Computed values

N2H4* on CH3-precovered Ru(0001), 5.9 CH3 nm⁻², slab area 1.02 × 10⁻¹⁴ cm² per cell
functional: r²SCAN+rVV10//rev-vdW-DF2
remark: the same calculation in rev-vdW-DF2 missed its lab check on clean surfaces
adsorption energy E_ads (negative = bound): -1.40 eV
weakening of adsorption relative to the clean surface (positive if weaker): 0.51 eV

H2O adsorbed on Mo(110) precovered with 1.7 PhEt per nm², 1.75 nm² cell, PhEt: ethylbenzene
functional: RPBE//rev-vdW-DF2
remark: the same calculation in rev-vdW-DF2 missed its lab check on clean surfaces; the search may have missed a lower arrangement of the layer
adsorption energy E_ads (negative = bound): -0.11 eV

IrF6 on O/Ir(211) at an O precoverage of 7.3 atoms/nm², slab area 1.09 × 10⁻¹⁴ cm² per cell
functional: RPBE//rev-vdW-DF2
remark: the same calculation in rev-vdW-DF2 missed its lab check on clean surfaces; the layer rearranges into a higher form than its reference, and a lower one may exist
adsorption energy E_ads (negative = bound): 0.03 eV

Rh(EtCp)(cod) adsorbed on Rh(111) precovered with 10.2 H per nm², 1.57 nm² cell, cod: 1,5-cyclooctadiene
functional: rev-vdW-DF2
remark: this method missed its lab check on clean surfaces
adsorption energy E_ads (negative = bound): -1.40 eV
weakening of adsorption relative to the clean surface (positive if weaker): 0.17 eV

trisilylamine adsorbed on hydroxylated monoclinic HfO2(001), with 7.6 bridging OH per nm², non-dissociative adsorption, θ = 0.95 nm⁻²
functional: ωB97M-V//r²SCAN+rVV10
remark: not checked against measurements
adsorption energy (negative if bound): -1.03 eV